First-principles data

amorphous In-Ga-Zn oxide (In:Ga:Zn = 1:4:1), defect-free / r2SCAN meta-GGA (remark: such values missed their lab check; a learned potential made the glass) / highest average absolute ⁶⁷Zn quadrupole coupling constant C_Q of 8 quenched models: 26.2 MHz / 1σ variation of the mean ⁶⁷Zn C_Q magnitude across 8 quenched samples: 2.2 MHz / mean size of the quadrupole coupling C_Q of ⁷¹Ga, mean over 8 quenched samples: 16.2 MHz / average magnitude of the ⁷¹Ga quadrupole coupling constant C_Q, minimum of 8 quenched samples: 15.8 MHz / average magnitude of the ⁷¹Ga quadrupole coupling constant C_Q, maximum of 8 quenched samples: 17.3 MHz / 1σ configurational spread of the mean ⁷¹Ga quadrupole coupling magnitude C_Q among 8 quenched configurations: 0.5 MHz
amorphous In-Ga-Zn oxide (In:Ga:Zn = 2:1:3), 36 Zn atoms, defect-free, quenched sample 5 / r²SCAN with semicore states (remark: such values missed their lab check; a learned potential made the glass) / average magnitude of the ⁶⁷Zn quadrupole coupling constant C_Q over all Zn atoms: 21.9 MHz / mean absolute value of C_Q (e²qQ/h) for ⁶⁷Zn in the 29 ZnO4 polyhedra: 21.5 MHz / mean absolute value of C_Q (e²qQ/h) for ⁶⁷Zn in the 6 ZnO5 polyhedra: 19.0 MHz
a-InZnO (In:Zn = 2:1), 24 Zn atoms, defect-free, quenched sample 4 / r²SCAN with semicore states (remark: such values missed their lab check; a learned potential made the glass) / average magnitude of the ⁶⁷Zn quadrupole coupling constant C_Q over all Zn atoms: 20.2 MHz / mean absolute value of C_Q (e²qQ/h) for ⁶⁷Zn in the 16 ZnO4 polyhedra: 19.6 MHz / mean absolute value of C_Q (e²qQ/h) for ⁶⁷Zn in the 8 ZnO5 polyhedra: 21.6 MHz